DFT results

| formula | space group | system | functional | remark | surface energy [J/m2] |
|---|---|---|---|---|---|
| tetragonal Pb5Se4Te | No. 139 | (110)-oriented surface, 12.4 Å film | DFT-LDA | doubtful: it includes the strain energy of another functional's geometry | 0.21 |
| rhombohedral Br3InSn | No. 161 | (11-20)-oriented surface, 11.9 Å film | r2SCAN meta-GGA | doubtful: it includes the strain energy of another functional's geometry | 0.09 |
| tetragonal MoZr5 | No. 123 | (101)-oriented surface, 12.7 Å film | PET-MAD-S 1.6 (machine-learned potential) | doubtful: the cells may differ in a second way, such as a distortion that only some of them made, so their differences needn't come from the stated change | 2.02 |
| hexagonal AuIr2La3Mg3 | No. 189 | (10-10)-oriented surface, 13.1 Å film | HSE06 hybrid DFT | doubtful: it includes the strain energy of another functional's geometry | 0.88 |
| NiCu3 | I4/mmm | (100) surface, 7.1 Å film | WC | doubtful: it includes the strain energy of another functional's geometry | 2.31 |
| Y2PdGe2 | P4/mbm | (100) surface, 6.8 Å film | r²SCAN+SOC | - | 1.30 |
| tetragonal Ni2Sb2Sr | No. 129 | (100)-oriented surface, 4.5 Å film | DFT-LDA | doubtful: it includes the strain energy of another functional's geometry | 1.02 |
| tetragonal AgAu8 | No. 139 | (110)-oriented surface, 6.1 Å film | HSE06 hybrid DFT | doubtful: it includes the strain energy of another functional's geometry | 0.95 |
| cubic Ru | No. 225 | (110)-oriented surface, 8.0 Å film | AM05 | doubtful: it includes the strain energy of another functional's geometry | 3.28 |
| EuHg | Pm-3m | (110) surface, 5.4 Å film | PBEsol+SOC | - | 0.73 |
| tetragonal Al2Ru3TaTi4 | No. 99 | (110)-oriented surface, 4.3 Å film | BEEF-vdW | doubtful: it includes the strain energy of another functional's geometry | 2.03 |
| tetragonal LaNNiSi | No. 129 | (100)-oriented surface, 5.7 Å film | r2SCAN meta-GGA | - | 1.66 |